crystal	symmetry	case	method	remark	result
CsErZnSe3	Cmcm	Ba on Cs's site	r2SCAN+rVV10 with HSE06 band edges	4f levels left out	(+1/-1) defect level above the top of the valence band 2.71 eV; (+1/-1) defect level below the bottom of the conduction band 0.33 eV
4H-silicon carbide	-	defect pair of silicon-site scandium and a hydrogen interstitial defect	hybrid DFT (HSE06)	-	(0/-2) defect level above the top of the valence band 2.61 eV; (0/-2) defect level below the bottom of the conduction band 0.53 eV
Ruddlesden-Popper Zn2K3F7	-	zinc on the potassium site, 4e Wyckoff site, (x, y, z) = (0, 0, 0.18)	hybrid DFT (HSE06)	-	(+1/-1) defect level above the top of the valence band 4.65 eV; (+1/-1) defect level below the bottom of the conduction band 1.98 eV
InCuSrS3	P21/m	strontium-site holmium	hybrid DFT (HSE06)	4f levels left out	(+1/-1) defect level above the top of the valence band 1.51 eV; (+1/-1) defect level below the bottom of the conduction band 0.16 eV
trigonal potassium hexafluorogermanate	-	fluorine-site oxygen	r2SCAN with HSE06 band edges	-	(+1/0) defect level above the top of the valence band 1.84 eV; (+1/0) defect level below the bottom of the conduction band 6.90 eV; (0/-1) defect level above the top of the valence band 4.80 eV; (0/-1) defect level below the bottom of the conduction band 3.94 eV
ilmenite-type SnTiO3	R-3	tin-site antimony	r2SCAN+rVV10 with HSE06 band edges	further charges may be stable	(+1/0) defect level above the top of the valence band 1.36 eV; (+1/0) defect level below the bottom of the conduction band 0.53 eV
ZnCu2SiTe3S	Cm	sulfur-site nitrogen	r2SCAN with HSE06 band edges	-	(0/-1) defect level above the top of the valence band 0.03 eV; (0/-1) defect level below the bottom of the conduction band 1.07 eV
monoclinic strontium zinc tungstate	-	zinc-site aluminum	r2SCAN with HSE06 band edges	further charges may be stable; The perfect crystal gains by a distortion that a defect or a carrier set off in another calculation, so it is probably unstable at 0 K, and these numbers are for the undistorted form	(+1/0) defect level above the top of the valence band 3.74 eV; (+1/0) defect level below the bottom of the conduction band 0.84 eV
Sr3Al2P4	C2/c	interstitial P	hybrid DFT (HSE06)	-	(+1/0) defect level above the top of the valence band 0.57 eV; (+1/0) defect level below the bottom of the conduction band 1.41 eV; (0/-1) defect level above the top of the valence band 0.86 eV; (0/-1) defect level below the bottom of the conduction band 1.11 eV
Rb2CdSe2O6	R-3m	cadmium-site indium	DD-RSH-CAM	-	(+1/-1) defect level above the top of the valence band 5.21 eV; (+1/-1) defect level below the bottom of the conduction band 2.29 eV
BiSb3O9	P21/m	antimony-site nickel, 4f site at (0.47, 0.01, 0.7)	r2SCAN with HSE06 band edges	-	(-2/-3) defect level above the top of the valence band 2.53 eV; (-2/-3) defect level below the bottom of the conduction band 1.15 eV
LaYTe3	Cmcm	F on Te's site, site 8f at 0 0.35 0.56	r2SCAN+rVV10 with HSE06 band edges	-	(+1/0) defect level above the top of the valence band 0.55 eV; (+1/0) defect level below the bottom of the conduction band 0.02 eV